Computed values

Na₂GeO₃ (sodium metagermanate) (Cm) / GGA-PBEsol / computed widest gap near the Fermi level: 3.039 eV / computed gap between filled and empty levels: 3.039 eV
pyrophanite (manganese metatitanate) (R-3), point defect In_Ti, 1 of 8 replaced / GGA-PBE / computed widest gap near the Fermi level: 0.902 eV / computed gap between filled and empty levels: 0.000 eV